First-principles data

Calculations on an O vacancy complexed with NH near the o-Hf0.5Zr0.5O2(100)/a-Al2O3 heterointerface (0.0 Å into the amorphous Al2O3 from interface 1) with HSE06 hybrid DFT (remark: one site in one model; a metastable level; the passivant doesn't stay bonded at the defect; this method missed its lab check) yield a thermodynamic transition level (+2/+1) with respect to the valence band maximum of orthorhombic Hf0.5Zr0.5O2 of 2.05 eV and a thermodynamic transition level (+1/0) with respect to the valence band maximum of orthorhombic Hf0.5Zr0.5O2 of 1.89 eV.

Calculations on an O vacancy near the o-Hf0.5Zr0.5O2(100)/a-SiO2 interface (0.7 Å into the orthorhombic Hf0.5Zr0.5O2 from interface 1, at a site bonded to 1 Hf + 1 Zr) with r2SCAN meta-GGA (remark: one site in one model; a lower state of another sort isn't counted; the same calculation in HSE06 missed its lab check) yield a thermodynamic transition level (+2/+1) with respect to the valence band maximum of orthorhombic Hf0.5Zr0.5O2 of 3.58 eV.